DFT results

[PBE] SiGeP2Br2 in C2 (remark: doubtful: it includes the strain energy of another functional's geometry): energy of mixing from SiPBr and GePBr in the Ima2 structure = -29.33 meV/atom